Simulation summary

At the r2SCAN-D4//ωB97X-D3(BJ) level, gaseous Fe(acac)3 (name: tris(acetylacetonato)iron) (remark: not checked against measurements; a ground state's spin is unsure) shows an adiabatic ionization energy of 6.42 eV.

At the RPBE//rev-vdW-DF2 level, Ir(CH2CHCH2)3* → Ir(CH2CHCH2)2(CH2CHCH)* + H* on Ir(111) precovered with 1.9 CH2CHCH2/nm² (1.61 nm² cell) (remark: the clean surface was searched harder than the layer; it binds differently on the clean surface) shows an energy of the transition state less that on the clean surface, both relative to the gas of 0.49 eV.